Simulation summary

1. BaAu2Sb2 [P2_1/m], r2SCAN-relaxed structure, b < a < c: LAK (remark: without dispersion, so weakly bound layers or chains may lie too far apart) Fermi velocity averaged over the Fermi surface 7.43 ×10⁵ m/s